formula	symmetry	system	method	remark	result
hydroxylated monoclinic HfO2(-111), with 2.3 terminal OH, 2.3 bridging OH and 2.3 H2O per nm²	-	N atom (bonded to 2 C and Hf, and to Hf of the surface) of intact adsorbed Hf(NMe2)4, coverage 0.76 per nm²	r²SCAN ΔSCF on r²SCAN+rVV10 geometries	not checked against measurements; at best metastable, as a reacted form is lower; a bond of the surface opens	N 1s binding energy shift relative to N bonded to 2 C and one Hf in gas-phase TDMAH -0.02 eV; initial-state N 1s CLS vs N bonded to 2 C and Hf in Hf(NMe2)4(g) 1.09 eV; final-state contribution to the N 1s binding energy shift relative to N bonded to 2 C and Hf in gas-phase Hf(NMe2)4 -1.11 eV
a-GaZnO (Ga:Zn = 1:2)	-	Zn atom (bonded to 4 O at 1.95 to 2.04 Å), pristine, quenched model 4	HSE06 on r²SCAN geometries	such values missed their lab check; a learned potential made the glass	⁶⁷Zn quadrupolar coupling constant C_Q -16.6 MHz
amorphous indium gallium zinc oxide with an atomic ratio of In:Ga:Zn = 3:1:1	-	Zn atom (with a share of the trapped electrons; neighbours O at 1.97, 2.00 and 2.04 Å; nearest metal In at 2.56 Å; 4.96 Å from the defect) at interstitial H (charge -1; as a hydroxyl; nearest metals Zn at 2.6 Å, In at 2.9 Å, In at 2.9 Å, Ga at 3.0 Å and In at 3.1 Å)	LAK ΔSCF on r²SCAN geometries	not checked against measurements; a learned potential made the glass; it may ionize in a larger cell; metals trap two of the electrons, and in HSE06 such forms are almost never as stable as charge +1; without the cell's charged background, about 0.2 eV higher per unit of positive charge	zinc 2p core-level binding energy minus its mean value in the film without defects -0.17 eV
α-Al2O3	R-3c	Hf on Al's site next to a vacancy of Al, charge -2, atom: O with 2 Al at 1.75 to 1.85 Å and 1 Hf at 1.89 Å, 1.9 Å from the defect	HSE06 ΔSCF on r²SCAN geometries	such values missed their lab check	O 1s core-level shift relative to the perfect crystal -1.14 eV
Si0.5Ge0.5(100)-p(2×2) buckled dimers + 4.9 Cl/nm² (adsorbed on the bare surface)	-	cell area 1.23 nm²	rev-vdW-DF2//r²SCAN+rVV10	one random arrangement of the alloy; r2SCAN+rVV10 missed its lab check on level shifts	vacuum-level shift ΔE_vac from the unmodified surface, with the slab-interior potential as reference 0.89 eV
ZrSiO4	I41/amd	La on Zr's site next to a vacancy of O, charge +1, atom: O with 2 Si at 1.65 to 1.75 Å and 1 Zr at 2.33 Å, 4.2 Å from the defect	r²SCAN ΔSCF	such values missed their lab check	O 1s core-level shift relative to the perfect crystal 1.63 eV; initial-state contribution to the O 1s core-level shift relative to the perfect crystal 1.35 eV; ΔE_B(O 1s) due to final-state effects (vs. the pristine host) 0.28 eV
diffusion of Zn within the plane of the Σ3 (112)/[1-10] symmetric tilt GB of FCC Rh	-	-	PBEsol	the same calculation in r2SCAN missed its lab check	activation energy for diffusion along [1-10] (including any defect formation energy) 2.66 eV; activation energy for diffusion along [11-1] (including any defect formation energy) 2.64 eV
a free-standing (110) film of 6 cation layers cut from rutile (P42/mnm) TiO2	-	2×1 cell, bare, doped with 2 La for Ti and 1 O vacancy per 38 Å² cell, dopants in the second cation layer	r²SCAN+rVV10	this method missed its lab check	relative energy of La at this site vs. the film center (negative if more stable here) -0.159 eV per La
hafnium carbide	Fm-3m	vacancy-assisted Cd migration, occupying the C lattice site, associated with a missing C atom	optB86b-vdW on r²SCAN geometries	the same calculation in r2SCAN missed its lab check	activation energy of diffusion at a fixed vacancy concentration 3.64 eV
interstitial Rh atom in sp²-bonded a-BN	-	charge state +2, E_F at midgap, averaged over the lowest-energy site of each cell	r2SCAN	not checked against measurements; the glass is a bond-switching model; the glass settled further in some cells	solution energy relative to bulk Rh 3.39 eV; solution energy referenced to the isolated Rh atom -2.02 eV
W(110), with half a layer of O in threefold hollows (2×1)	-	gain peak (mostly the antisymmetric C-H stretch of CH3 bonded to N) in the infrared difference spectrum (after less before, reacting groups only, field normal to the surface, 20 cm-1 line width) of the step SiMe3(NMe2) → SiMe3* + NMe2*, 1.1 nm² cell	r²SCAN+rVV10	not checked against measurements; the product may have lower forms	per-cell gain in infrared absorption intensity, given as that of one equally tall line 14 km/mol
a-InGaO (In:Ga = 1:2)	-	Ga atom (bonded to 6 O; 2.57 Å from the defect) at interstitial H (charge -1; as a hydroxyl; nearest metals Ga at 2.5 Å, Ga at 2.6 Å, In at 2.9 Å, In at 3.1 Å and Ga at 3.3 Å)	r2SCAN	not checked against measurements; a learned potential made the glass; it may ionize in a larger cell; metals trap two of the electrons, and in HSE06 such forms are almost never as stable as charge +1; without the cell's charged background, about 0.2 eV higher per unit of positive charge; with the core hole its sign may differ	ΔE_B(Ga 1s, initial state) with respect to the pristine-film Ga average 0.18 eV; Ga 1s binding energy shift without final-state effects, relative to the same atom in the absence of the defect 0.23 eV
wurtzite AlN doped with Y (16.7% of all cation sites), with the dopants restricted to alternating c-planes	-	zero stress, Al40Y8N48 supercell, lowest-energy unconstrained polarization switching path found for 48 formula units	r²SCAN+rVV10	-	V/N_cation at the transition state 23.36 Å^3; saddle-point c/a ratio 1.602; calculated band-gap energy (at the transition state) 3.20 eV
surface reaction CH3CH2OH* → CH3CH2O* + H* on the (0001) face of ruthenium at an initial methylcyclopentadienyl (MeCp) coverage of 1.9 nm⁻²	-	A = 1.59 nm²	r²SCAN+rVV10//rev-vdW-DF2	not checked against measurements	reaction energy E_rxn, non-interacting separate adsorbates -0.86 eV
β2(2×4) reconstruction of otherwise bare GaAs(001)	-	reaction PH3(g) + CH3* → PH2* + CH4(g) (exchange with a surface group; the molecule's H atom bonds to the surface group's C atom, and the rest of the molecule stays on the surface) at a surface Ga atom at the trench's edge, neighbouring As capped by H, 2.55 nm² simulation cell	transition-state theory on RPBE//r²SCAN+rVV10	not checked against measurements	lg(r/s⁻¹) per free surface site, gas → TS, 1 Torr, 400 °C -7.5; lg(r/s⁻¹) per free surface site, gas → TS, 1 Torr, 550 °C -5.7; lg(r/s⁻¹) per free surface site, gas → TS, 1 Torr, 700 °C -4.5
shorted capacitor of polar (Pca21) Hf0.5Zr0.5O2 (001) on Ti-ended TiN(111) and under Pd(111)	-	8 cation planes thick, ordered alloy, rock-salt TiN and fcc Pd strained to fit the film, abrupt single-domain model, polarization counted from cubic fluorite, polarized toward the top interface, planes counted from the interface that the polarization points away from	r²SCAN+rVV10	not checked against measurements; the top electrode is strained by up to 5.4%	out-of-plane polar offset Δz(cation–anion) at cation plane 2 0.36 Å; out-of-plane polar offset Δz(cation–anion) at cation plane 3 0.37 Å; out-of-plane polar offset Δz(cation–anion) at cation plane 4 0.38 Å; out-of-plane polar offset Δz(cation–anion) at cation plane 5 0.38 Å; out-of-plane polar offset Δz(cation–anion) at cation plane 6 0.40 Å; out-of-plane polar offset Δz(cation–anion) at cation plane 7 0.42 Å
amorphous indium gallium zinc oxide with an atomic ratio of In:Ga:Zn = 1:3:2	-	Zn atom (bonded to 5 O at 1.95 to 2.26 Å), pristine, quenched model 6	r2SCAN	such values missed their lab check; a learned potential made the glass	⁶⁷Zn quadrupolar coupling constant C_Q 20.6 MHz; η (EFG) 0.56
CaTiO3 (perovskite, 8 f.u.) with In-for-Ti substitution (×2) and O vacancy (×1)	-	most stable configuration found, fully relaxed, P1 symmetry, pseudocubic a ≤ b ≤ c	PBEsol	not checked against measurements	a-axis length 3.837 Å; cell parameter along the b axis 3.872 Å; length of lattice vector c 3.885 Å; V per formula unit 57.71 Å^3; average bond angle at the anions bridging octahedra 149.8 degrees; maximum lattice angle deviation from 90° 1.4 degrees
gaseous Mg(NH2)(NHtBu)⁺	-	doublet, cation of: amido(tert-butylamido)magnesium	ωB97X-D3(BJ)	-	ZPE correction 4.401 eV
otherwise H-covered Ge(110)	-	reaction SiH2Br2(g) → SiH2Br* + Br* (dissociative adsorption) at two bonded surface atoms (bare Ge and bare Ge), 1.36 nm² cell	HSE06-D3(BJ)//r²SCAN+rVV10	not checked against measurements	adsorption energy prior to reaction, negative for binding -0.61 eV; energy of the product relative to the separated reactants -2.11 eV
a-GaZnO (Ga:Zn = 1:5)	-	Ga atom (bonded to 4 O at 1.79 to 1.93 Å), pristine, quenched model 7	HSE06 on r²SCAN geometries	such values missed their lab check; a learned potential made the glass	C_Q(⁷¹Ga) -23.8 MHz
amorphous Ga-Zn oxide (Ga:Zn = 1:1)	-	Zn atom (neighbours O at 1.93, 1.99 and 2.00 Å; H at 1.70 Å; nearest metal Zn at 2.80 Å; 1.7 Å from the defect) at an O vacancy holding one H (charge 0; as H on metal; the missing O was bonded to 1 Ga and 2 Zn; nearest metals Zn at 1.6 Å, Ga at 1.9 Å, Zn at 1.9 Å, Ga at 3.3 Å and Ga at 3.4 Å)	r2SCAN	not checked against measurements; a learned potential made the glass; the isotropic part lacks core polarization; this form is never the stable one in HSE06	isotropic part of the ⁶⁷Zn hyperfine interaction 47.3 MHz; principal value of A(⁶⁷Zn) with the smallest magnitude 43.9 MHz; principal ⁶⁷Zn hyperfine coupling constant of intermediate magnitude 44.5 MHz; largest-magnitude principal component of the zinc-67 hyperfine interaction 53.4 MHz
amorphous In-Ga-Zn oxide (In:Ga:Zn = 2:1:3)	-	Zn atom (bonded to 4 O; 2.71 Å from the defect) at an O vacancy holding two H (charge +2; as one H on metal and a hydroxyl; the missing O was bonded to 3 In and 1 Zn; nearest metals In at 2.1 Å, In at 2.1 Å, Zn at 2.5 Å, In at 2.6 Å and Zn at 3.2 Å)	HSE06 on r²SCAN geometries	such values missed their lab check; a learned potential made the glass	⁶⁷Zn quadrupolar coupling constant C_Q 27.5 MHz
a-InZnO (In:Zn = 5:1)	-	In atom (bonded to 4 O and 1 H; to 4 O without the defect; 2.01 Å from the defect) at interstitial H (charge -1; as H on metal; nearest metals Zn at 1.8 Å, In at 2.0 Å, In at 3.3 Å, In at 3.3 Å and In at 3.4 Å)	HSE06 on r²SCAN geometries	such values missed their lab check, which had only other elements; a learned potential made the glass; usually not the lowest form at this charge	¹¹⁵In NMR quadrupolar coupling parameter C_Q -221 MHz
amorphous Ga-Zn oxide (Ga:Zn = 2:1)	-	Ga atom (bonded to 4 O at 1.81 to 1.86 Å), defect-free, quenched sample 3	r2SCAN	such values missed their lab check; a learned potential made the glass	C_Q(⁷¹Ga) -10.1 MHz; η (EFG) 0.37
rutile (titanium dioxide)	-	nearest-neighbor Mg_Ti–V_O pair, charge +1, spin 1/2, about C1 symmetry, nucleus: Ti with 6 O at 1.82 to 2.24 Å, 2.24 Å from the atom with the most spin	HSE06	this charge is never the stable one	principal value of A(⁴⁷Ti) with the smallest magnitude 1.88 MHz; principal titanium-47 hyperfine parameter of intermediate magnitude 2.11 MHz; ⁴⁷Ti principal hyperfine coupling constant (largest in magnitude) 2.19 MHz; core-polarization contribution to the ⁴⁷Ti isotropic hyperfine coupling -0.61 MHz
iPr-dad adsorbed on Ni/Si-terminated NiSi(010) (axes b < a < c)	-	iPr-dad: 1,4-diisopropyl-1,4-diazabutadiene	detailed balance with unit sticking on rev-vdW-DF2	this method missed its lab check on binding energies	log10 k_des(200 °C) in s⁻¹ -14.2; log10 k_des(300 °C) in s⁻¹ -8.3; log10 k_des(400 °C) in s⁻¹ -4.1
hexagonal lanthana	-	nearest-neighbor Al_La–Al_La pair, charge +1, spin 1/2, about C1 symmetry, nucleus: O with 4 La at 2.37 to 2.48 Å, 2.96 Å from the atom with the most spin	PBEsol on HSE06 geometries	-	¹⁷O isotropic hyperfine coupling constant -2.76 MHz; axial component of the ¹⁷O hyperfine tensor, (A∥ − A_iso)/2 -9.14 MHz; e²qQ/h for ¹⁷O -1.22 MHz; atomic spin population (Voronoi partitioning) 0.059 electrons
cubic cerium dioxide	-	Cr_Ce defect	r²SCAN with HSE06 band edges	a charge may not be stable; a further charge may be stable; a lower state may be missing; the carriers may be the host's own; this method missed its lab check	lowest stable net charge -2 e
bare Mo(110)	-	C atom (bonded to O and Co) of intact adsorbed Co(CO)3(NO), coverage 0.89 per nm²	RPBE ΔSCF on r²SCAN+rVV10 geometries	its lab check passed, but had no case like this	E_B(C 1s) (E_F = 0, calibrated to one experimental line) 285.69 eV
gas-phase dissociative ionization e⁻ + AlMe(NMe2)2 → Al(NMe2)2⁺ + CH3 + 2 e⁻	-	-	CCSD(T)//ωB97X-D3(BJ)	not checked against measurements	thermochemical threshold E_th(0 K) 9.87 eV
amorphous InGaZnO4 surface with 6.9 OH groups per nm²	-	band of the In-O stretch of OH bonded to Hf and In (one mode per cell) at the reacting site after the step O-HfCl3* + H2O → O-HfCl2(OH)* + HCl (earlier: HfCl4 binds at O-H and loses Cl as HCl), simulation cell of 1.2 nm²	PBEsol	not checked against measurements; one small patch, and a learned potential made the glass; other bonds also changed, which the equation doesn't show; the product may have lower forms	IR intensity per cell with the field normal to the surface 16 km/mol